Calculated properties

neutral hydrolysis in water of the Si–C linkage in SiF3–CH2Cl (cluster model of a low-k film as made or after plasma exposure) (associative mechanism, in pure water, 3 extra water molecules treated explicitly) was studied in DLPNO-CCSD(T)/CBS//B3LYP-D4 plus ωB97M-V/SMD solvation (remark: this method missed its lab check; no saddle was found, so a constrained structure stands in for it), where its free energy of the Si–O bond-forming transition state TS1 relative to the isolated reactants at 25 °C equals 24.0 kJ mol⁻¹.
Within ωB97M-V/C-PCM//B3LYP-D4, the reaction of ZrF3–OZr(OH)3 (model compound for ZrO2) with HF and the H3O⁺ ion that cleaves the Zr–O linkage in water (3 additional explicit water molecules, 1 M preassociated etchant, incoming ligand binds to the metal first) (remark: this method missed its lab check; includes the metal's uptake of water; the metal may hold too few waters; forms with a further bridge, which can be much lower, were left out) is found to have a ΔG at 25 °C from the separated reactants to the first transition state (Zr–F bond formation with hydrogen transfer) of -147.0 kJ mol⁻¹, a Gibbs energy with respect to the infinitely separated reactants of the intermediate with the bond intact and a new group other than water coordinated to the metal at 25 °C of -212.2 kJ mol⁻¹ and a ΔG_TS2 relative to the free reactants (Zr-O breaking, T = 25 °C) of -179.2 kJ mol⁻¹.
Si–Si bond cleavage in the silicon cluster model SiH2F-SiH3 by OH⁻ in the presence of N(CH3)4⁺ in aqueous solution (3 more waters included explicitly, 1 mol dm⁻³ etchant with its components already associated, proceeds associatively) was studied in r2SCAN-D4/SMD//B3LYP-D4 (remark: this method missed its lab check; no saddle was found, so a constrained structure stands in for it; in ωB97M-V/SMD it lies below a neighboring minimum, so is no barrier from that side), where its free energy of the Si–O bond-forming transition state TS1 relative to the isolated reactants at 25 °C equals 24.3 kJ mol⁻¹.
the aqueous cleavage of the Si-P bond of SiF3-PH2 (a cluster model of phosphorus-doped silicon) by OH⁻ (3 further explicit waters, etchant at 1 mol/L, associative path) was studied in r2SCAN-D4/SMD//B3LYP-D4 (remark: this method missed its lab check; no saddle was found, so a constrained structure stands in for it), where its ΔG at 25 °C from the separated reactants to the first transition state (Si–O bond formation with hydrogen transfer) equals 35.2 kJ mol⁻¹.